Simulation summary

SrIrO3 [R-3c, No. 167] by DFT-r2SCAN → modulus of elasticity in shear 68.4 GPa, elastic modulus (E) 183 GPa, Poisson's ratio 0.34, universal elastic anisotropy (AU) 0.21
Sn2Ge4Te7 [R-3m, No. 166] by r2SCAN+rVV10 → modulus of elasticity in shear 14.6 GPa, elastic modulus (E) 38.5 GPa, Poisson's ratio 0.32, universal elastic anisotropy (AU) 1.3
HfMnIr2 [Fm-3m, No. 225] by DFT-r2SCAN → modulus of elasticity in shear 61.2 GPa, elastic modulus (E) 168 GPa, universal elastic anisotropy (AU) 5.3
Sr2Au3Ga4Al [P-4m2, No. 115] by DFT-r2SCAN → modulus of elasticity in shear 23.4 GPa, elastic modulus (E) 63.6 GPa, universal elastic anisotropy (AU) 0.57
Nb6AlSn [Pm-3, No. 200] by DFT-r2SCAN → modulus of elasticity in shear 63.2 GPa, elastic modulus (E) 168 GPa, Poisson's ratio 0.33, universal elastic anisotropy (AU) 0.66
AgMnSnSe4 [Imma, No. 74] by DFT-r2SCAN → modulus of elasticity in shear 12.1 GPa, elastic modulus (E) 34.0 GPa, universal elastic anisotropy (AU) 7.7
Ca2YAg [P4mm, No. 99] by DFT-r2SCAN → modulus of elasticity in shear 15.3 GPa, universal elastic anisotropy (AU) 1.1
Ni2P5O16 [P2/c] by r2SCAN+U → modulus of elasticity in shear 33.6 GPa, elastic modulus (E) 81.1 GPa, Poisson's ratio 0.20, universal elastic anisotropy (AU) 0.66
Ti2NbMo [F-43m, No. 216] by DFT-r2SCAN → modulus of elasticity in shear 26.4 GPa, elastic modulus (E) 75.1 GPa, universal elastic anisotropy (AU) 1.5
La2Zn4Ga3Si [P-4m2, No. 115] by DFT-r2SCAN → modulus of elasticity in shear 33.7 GPa, elastic modulus (E) 88.6 GPa, universal elastic anisotropy (AU) 0.42
Th3P4-type Nd3Te4 by r2SCAN+rVV10 → modulus of elasticity in shear 22.6 GPa, elastic modulus (E) 60.1 GPa, universal elastic anisotropy (AU) 0.01
Ba2Ag4InGa3 [P-4m2, No. 115] by DFT-r2SCAN → modulus of elasticity in shear 11.0 GPa, elastic modulus (E) 30.9 GPa, universal elastic anisotropy (AU) 5.5